Q: What does r²SCAN+rVV10 give for a surface In atom (bonded to 5 O, and to Cl of the adsorbate; 0.8 Å below the adsorbate-free surface's top heavy atom; one of 2 alike) beside reacted SiH2Cl2 (split into ClH2Si (on O) and Cl (on In)) on bixbyite In2O3 exposing an adsorbate-free (111) plane (surface coverage 0.56 nm⁻²) (remark: other products may be lower)?
A: The shortest In-O bond distance is 2.13 Å, the maximum In–O bond length is 2.31 Å and the In–Cl bond length to the adsorbate is 2.71 Å.